TlPSe₂S [Immm] by r²SCAN => depth of the in-gap state of the self-trapped hole 0.73 eV, self-trapping energy for holes 0.13 eV